With r2SCAN with spin–orbit coupling + Boltzmann transport with a constant relaxation time, we obtain for C7Re2Sc5 (Cmmm, orthorhombic) (r²SCAN geometry, c < a < b setting) (remark: the same calculation in r2SCAN missed its lab check on Hall coefficients for a constant mean free path; a component's sign depends on the scattering that is assumed; so anisotropic that a polycrystal's value can lie far from the mean) an ordinary R_H (B ∥ a, B → 0, 295 K) of 7.16 ×10⁻¹⁰ m³/C, a weak-field ordinary Hall coefficient at 295 K with the magnetic field along the b axis of 1.46 ×10⁻¹⁰ m³/C, a weak-field ordinary Hall constant at 295 K for a c-axis field (positive if hole-like) of 22.4 ×10⁻¹⁰ m³/C and a directional mean of the ordinary Hall coefficient for ω_cτ ≪ 1 at 295 K (R_H < 0 for electrons) of 10.3 ×10⁻¹⁰ m³/C.
With ωB97M-V//r2SCAN+rVV10, we obtain for SiH2I2 adsorbed on bare InP(110) (coverage 0.68 per nm², reacted: split into SiH2I (on In and P) and I (on In), 1 I-Si bond opened) (remark: the same calculation in r2SCAN+rVV10 missed its lab check; other products may be lower) a reactive adsorption energy from the gas (negative if exothermic) of -2.14 eV.
Calculations on P21/c ZrO2 with 3.12% of the cations replaced by Ba, charge-balanced by O vacancies at 1.56% site concentration (zero pressure, one Zr31BaO63 SQS) with r2SCAN+rVV10 yield a mean atomic charge of Ba from Bader analysis of 1.54 e, a mean atomic charge of Zr from Bader analysis of 2.68 e and a mean atomic charge of O from Bader analysis of -1.34 e.
Calculations on one Co atom adsorbed on two epitaxial Co monolayers constrained to the in-plane lattice of their Cu(100) substrate with PBEsol (remark: the added element's arrangement is assumed) yield a nearest-neighbour distance to Co at the preferred adsorption site of 2.30 angstrom, a perpendicular height over the clean surface's highest atom, in the most favorable site of 1.50 angstrom, a q_Bader at the most stable adsorption site of -0.01 e and an adatom local spin magnetic moment, magnitude, by Hirshfeld analysis at the energetically most favorable site of 2.10 μB.
With transition-state theory on ωB97M-V//r2SCAN+rVV10, we obtain for the reaction EtSH → SEt* + H* (by S-H scission, opening one of the surface's Si-O bonds; EtSH = ethanethiol) on SiOCH, modeled as methylated amorphous SiO2 with 2.8 Si-CH3 and 1.4 OH per nm² (1.45 nm² surface unit cell, gas-phase pressure of 10 Pa) (remark: r2SCAN+rVV10 missed its lab check on sticking probabilities; one patch of a glass that a learned potential made; the product can fall back, so it assumes a further step that takes 1 s; the slab may have a lower form) a log10 of the site-normalized net reaction rate in s⁻¹ at 150 °C, with competing channels neglected of -13.1, a log10 of the site-normalized net reaction rate in s⁻¹ at 250 °C, with competing channels neglected of -11.6, a log10 of the site-normalized net reaction rate in s⁻¹ at 350 °C, with competing channels neglected of -11.8 and a log10 of the site-normalized net reaction rate in s⁻¹ at 450 °C, with competing channels neglected of -12.0.
With r2SCAN+rVV10, we obtain for antipolar orthorhombic (Pbca) Hf0.5Zr0.5O2 with Sc on 6.25% of the cation sites and compensating vacancies on 1.56% of the O sites (clamped to the polar phase's (111) plane at +3% biaxial strain, in its own lowest orientation, one quasi-random Hf15Zr15Sc2O63 cell) (remark: not checked against measurements) a shortest edge length of the pseudo-cubic unit cell of 5.086 angstrom, a median of the three pseudocubic lattice parameters of 5.141 angstrom and a length of the longest pseudocubic cell edge of 5.288 angstrom.
With r²SCAN, we obtain for the hcp Ru(0001) / C11b WSi2(110) junction (listed from the bottom up, matched at 3:1 surface cells, strained by up to 2%, close-packed rows parallel) (remark: an idealized interface) an interlayer spacing between the lower Ru and the upper WSi2 of 2.16 angstrom, a shortest cross-interface Ru-Si distance, bottom Ru to top WSi2 of 2.35 angstrom and a shortest cross-interface Ru-W distance, bottom Ru to top WSi2 of 2.69 angstrom.
Calculations on the reaction cyclo[C(CH2CH3)(SiCl3)CHCHCHCH]* → cyclo[C(CH2CH3)(SiCl2)CHCHCHCH]* + Cl* on Ni/Si-terminated NiSi(111) with r2SCAN+rVV10//rev-vdW-DF2 (remark: not checked against measurements) yield a reaction energy with each species adsorbed separately of -1.27 eV.
Calculations on HfCl4 adsorbed on a full inhibitor layer of (dimethylamino)trimethylsilane (bound by SiMe3(NMe2) → SiC3H9* + C2H6N*; 0.8 per nm²) on bare amorphous HfO2 (1.19 nm² cell, gas at 10 Pa) with transition-state theory on ωB97M-V//r2SCAN+rVV10 (remark: not checked against measurements; one patch of a glass that a learned potential made; with estimated vibrations) yield a log₁₀ of the equilibrium fractional surface coverage of the undissociated molecule at 250 °C, reactions excluded of 0.0.
Calculations on B2Mo3 (P4/mbm, tetragonal) ((001)-oriented single crystal, current in the (001) plane at 90° to [100], completely diffuse boundary scattering at the surfaces) with r2SCAN + a Boltzmann size-effect model (remark: not checked against measurements; its bulk resistivity comes from a calculation that missed its lab check) yield a line resistivity at 295 K (5 nm CD, aspect ratio 1) of 35.3 μΩ-cm, a line resistivity at 295 K (10 nm CD, aspect ratio 1) of 26.8 μΩ-cm and a line resistivity at 295 K (20 nm CD, aspect ratio 1) of 22.7 μΩ-cm.
With optB88-vdW//rev-vdW-DF2, we obtain for Mo(NH3)Cl5* rearrangement to Mo(HCl)(NH2)Cl4* over Mo/N-terminated β-Mo2N(001) (remark: the same calculation in rev-vdW-DF2 missed its lab check; only an estimate, as no saddle converged; the top lies below the separated reactants or products) a forward barrier E_a,fwd, referenced to the adsorbed reactant of 1.25 eV.
Calculations on wz-Zn0.67Mg0.33O alloyed with S at an anion fraction of 4.17% (zero pressure, one Zn32Mg16O46S2 SQS) with LDA (remark: not checked against measurements) yield a lattice constant a of 3.227 angstrom and a unit-cell edge c of 5.153 angstrom.
With HSE06 on r2SCAN geometries, we obtain for an O atom (bonded to 2 In and 1 Ga; 3.09 Å from the defect) at interstitial H (charge +1; as a hydroxyl; nearest metals Ga at 2.4 Å, In at 2.6 Å, In at 2.7 Å, In at 2.9 Å and In at 3.0 Å) in amorphous mixed oxide of indium, gallium and zinc in the atomic proportions 1:2:1 (remark: such values missed their lab check; a learned potential made the glass) a nuclear quadrupole coupling constant C_Q of ¹⁷O of 4.24 MHz.
With r²SCAN, we obtain for O interstitial in amorphous Ga-Zn-O (Ga:Zn = 1:2) (peroxide-type site, coordination in charge state 0: O_a (Ga 1.89 Å, Zn 1.98 Å), O_b (Zn 1.96 Å, Zn 1.98 Å)) (remark: a learned potential made the glass; not checked against measurements, and a related check on crystals missed; the RPA puts such levels lower in energy; one site in one model) a (0/2-) CTL below the CBM of 1.14 eV.
With r2SCAN+rVV10 with HSE06 band edges, we obtain for a P_i center in 3R-MoS2 (μ_i = μ_i(pure element) for every species) (remark: a lower state may be missing; not checked against measurements) an E_form (E_F at midgap) of 2.78 eV and a stable charge state q at midgap E_F of -1 e.
With DD-RSH-CAM, we obtain for an Ag_Sn center in O4SnZn2 (P4_122, tetragonal) a zero-phonon transition energy for electron capture by the q = 0 defect of 2.54 eV, a reorganization energy for electron capture by the q = 0 defect of 1.12 eV, an avg. phonon energy (e⁻ capture at q = 0) of 68 meV, a lower bound on the Huang–Rhys factor S for electron capture in charge state 0 of 16.6, a classical NMP barrier (e⁻ capture, initial charge state 0) of 0.45 eV and a vertical emission energy for radiative electron capture by the 0 state of 1.42 eV.